According to r²SCAN+SOC, Cd3In2GaP3Se3 (Cm) has a directional harmonic mean hole mass ⟨1/mh*⟩⁻¹ of 0.188 m₀ and an alloy formation enthalpy from the R3m parent compounds CdInPSe and CdGaPSe of -2.781 meV/atom.